Simulation summary

DD-PBE0 on HSE06 geometries run on alpha-quartz silicon dioxide in #154, v_O-C_Si complex, charge +1, spin 1/2, about C1 symmetry, nucleus: Si with 3 O at 1.62 Å, with the most spin (remark: this charge is never the stable one; the isotropic part lacks core polarization) finished: ²⁹Si isotropic hyperfine coupling constant = -1102 MHz, anisotropic HF interaction constant b for ²⁹Si (defined by A∥ = a + 2b) = -57.9 MHz
PBEsol on HSE06 geometries run on Si (elemental silicon), C_Si-Au_Si complex, charge -1, spin 1, about C3v symmetry, nucleus: Si with 4 Si at 2.35 to 2.38 Å, 5.51 Å from the atom with the most spin, mean of 3 alike (remark: the isotropic part lacks core polarization) finished: ²⁹Si isotropic hyperfine coupling constant = -7.34 MHz, anisotropic HF interaction constant b for ²⁹Si (defined by A∥ = a + 2b) = -0.45 MHz
HSE run on beta-trisilicon tetranitride in #176, point defect Cr_Si, charge +1, spin 1/2, about Cs symmetry, nucleus: Si with 4 N at 1.72 to 1.76 Å, 3.04 Å from the atom with the most spin, mean of 3 alike (remark: the isotropic part lacks core polarization) finished: ²⁹Si isotropic hyperfine coupling constant = -21.0 MHz, anisotropic HF interaction constant b for ²⁹Si (defined by A∥ = a + 2b) = -1.70 MHz
DD-PBE0 on HSE06 geometries run on 4H-carborundum in #186, v_C-B_C complex, 4H polytype, charge 0, spin 1/2, on the quasi-cubic site of C and the quasi-cubic site of C, about C1 symmetry, nucleus: Si with 3 C at 1.86 to 1.92 Å, 3.01 Å from the atom with the most spin (remark: rough, as it's sensitive to the k-mesh; the isotropic part lacks core polarization) finished: ²⁹Si isotropic hyperfine coupling constant = -47.3 MHz, anisotropic HF interaction constant b for ²⁹Si (defined by A∥ = a + 2b) = -9.55 MHz
PBEsol on HSE06 geometries run on zinc-blende Si0.5Ge0.5, H_i-C_Si complex, an ordered alloy, charge 0, spin 1/2, about C3v symmetry, nucleus: Si with 4 Ge at 2.39 to 2.40 Å, 5.81 Å from the atom with the most spin, mean of 3 alike (remark: the isotropic part lacks core polarization) finished: ²⁹Si isotropic hyperfine coupling constant = -26.7 MHz, anisotropic HF interaction constant b for ²⁹Si (defined by A∥ = a + 2b) = -2.57 MHz
HSE run on sinoite (disilicon dinitride oxide), H_i-B_Si complex, charge -1, spin 1/2, about C1 symmetry, nucleus: Si with 1 O at 1.63 Å and 3 N at 1.72 to 1.73 Å, 2.84 Å from the atom with the most spin (remark: this charge is never the stable one; the isotropic part lacks core polarization) finished: ²⁹Si isotropic hyperfine coupling constant = -1.82 MHz, anisotropic HF interaction constant b for ²⁹Si (defined by A∥ = a + 2b) = -0.52 MHz
PBEsol on HSE06 geometries run on HfSiO4 (hafnium orthosilicate) in #141, point defect v_Hf, charge +1, spin 1/2, about C1 symmetry, nucleus: Si with 4 O at 1.62 to 1.63 Å, 3.43 Å from the atom with the most spin (remark: the state is in doubt; the isotropic part lacks core polarization) finished: ²⁹Si isotropic hyperfine coupling constant = 2.12 MHz, anisotropic HF interaction constant b for ²⁹Si (defined by A∥ = a + 2b) = -0.25 MHz